DFT results

PBE0 predicts that AlLiSiGeO6 (space group No. 3) has a theoretical E_g^dir of 7.199 eV.

rev-vdW-DF2 gives Al3Cu2Ru (space group No. 164) (remark: doubtful: it includes the strain energy of another functional's geometry) an E_form of -0.38 eV/atom.

PBEsol+SOC predicts that rutile VO2 (space group P42/mnm) (spins up-down-up-down) has a net spin moment of 0.00 μB/atom.

r2SCAN0 gives ZnHg3Mg2S6 (space group No. 156) (pressure: 0.5 GPa) a theoretical energy gap of 2.38 eV.

r2SCAN predicts that Re6CoNi (space group P-6m2) has an E_form of 0.10 eV/atom.

WC predicts that V2B (space group No. 140) has a density of electronic states g(E) within roughly 0.2 eV on either side of the Fermi level of 0.625 states/eV per atom.

PET-OMat-S (machine-learned potential) predicts that Pd2Hf5 (space group No. 139) has a lowest optical-branch frequency at the BZ center (negative for an imaginary mode) of 52.04 cm⁻¹.

r2SCAN gives Li9NO3 (space group No. 221) a CBM effective mass of 0.46 mₑ.

r2SCAN gives AgBaPS4 (space group No. 82) (remark: doubtful: it relaxed to a cell whose proportions differ from the given one's by over 8%) a cell volume per atom of 29.0 Å³/atom.

r2SCAN+rVV10 predicts that In2BaB2O7 (space group No. 63) has a directional harmonic mean hole mass ⟨1/m_h*⟩⁻¹ of 2.100 mₑ.

r2SCAN predicts that CdK2Ge (space group No. 63) (lattice fixed to that of K2CdSn) has a Debye temperature (elastic) of 144.5 K.

HSE12s gives La3MgN (space group No. 47) ((010)-plane biaxial strain: -3%) a theoretical energy gap of 0.00 eV.

WC gives AlCuAg2 (space group No. 123) a density of electronic states g(E) within roughly 0.2 eV on either side of the Fermi level of 0.292 states/eV per atom and an average v_F of 11.29 10⁵ m/s.

PBEsol predicts that Ge4STe3 (space group No. 160) ((0001)-plane biaxial strain: +0.5%) has a cell volume per atom of 25.1 Å³/atom.

PET-OMat-S (machine-learned potential) predicts that PtCo4Ni3 (space group Pmm2) (+2% biaxial strain in the (010) plane, other dimensions held) has a ΔE vs. the undeformed cell of 11.11 meV/atom and a mean biaxial stress (tension positive) of 7.565 GPa.

HSE03 gives TlFeSe2 (space group C2/m) (-3% uniaxial strain along [010], other dimensions held) (remark: not the ground state; doubtful) a ΔE vs. the undeformed cell of 6.274 meV/atom and an applied uniaxial stress (σ > 0 for tension) of -2.603 GPa.

PBEsol gives Fe4PtZr5 (space group No. 123) (non-spin-polarized) a unit-cell parameter a of 3.113 angstrom, a c-axis lattice parameter of 16.34 angstrom, a D_calc of 9.171 g/cm3 and an average distance from each atom to its closest neighbor of 2.726 angstrom.

PBEsol predicts that IrTa (space group No. 221) has a density of electronic states g(E) within roughly 0.2 eV on either side of the Fermi level of 1.284 states/eV per atom and an average v_F of 4.881 10⁵ m/s.

HSE06 predicts that AuLaCaSSe2 (space group No. 63) (pressure: 6 GPa) has a theoretical E_g^dir of 1.976 eV.

WC predicts that Si4GeSn3 (space group No. 156) ((0001)-plane biaxial strain: +1.6%) has a theoretical energy gap of 0.00 eV.

r2SCAN+rVV10 predicts that CoWSi (space group No. 216) has a density of electronic states g(E) within roughly 0.2 eV on either side of the Fermi level of 1.355 states/eV per atom and an average v_F of 2.358 10⁵ m/s.

PBE0@PBE predicts that Ga2AlP3 (space group Cm) has a theoretical energy gap of 2.85 eV.

r2SCAN predicts that Ni9AuSn2 (space group P4/mmm) has a density of electronic states g(E) within roughly 0.4 eV on either side of the Fermi level of 0.930 states/eV per atom, a spin polarisation in the vicinity of the Fermi level of -45.09 % and a largest atomic spin magnetic moment of 0.639 Bohr magnetons.

r2SCAN gives Pt3CoGeSi3 (space group No. 6) ((010)-plane biaxial strain: -0.8%) a maximum first-shell bond length around cobalt of 2.977 angstrom and a perpendicular strain ε_⊥ along the (010) normal of 0.878 %.